Computed values

r²SCAN+D3(BJ) run on MoNbS₂Se₂ [Imm2], As atom occupying a S lattice site (next to 3 Nb), 1 out of 8 finished: a = 3.320 Å, b-axis lattice constant = 25.34 Å, lattice constant c = 5.734 Å, mean distance between the dopant and its 3 nearest neighbours = 2.593 Å, volume change per atom = 0.457 %
r²SCAN+rVV10 run on Cr₃Nb₂Si [P6₃/mmc], Al atom occupying a Si lattice site, 1 out of 6 finished: average DOS within approximately ±0.4 eV of the Fermi level = 0.526 states/eV per atom
HSE06 run on FeIr2Pt [I-4m2], (100) surface, 7.6 Å film (remark: doubtful) finished: vacuum work function = 5.08 eV
SevenNet-l3i5+D3(BJ) (machine-learned potential) run on Cs2AgAuF6 [I4/mmm] finished: formation energy from the elements = -1.86 eV atom⁻¹